Calculated properties

compound  symmetry  functional  interband ε2 (3 eV)  interband ε2 (5 eV)
BiRhMg₂  P4/mmm  r²SCAN  7.1  5.8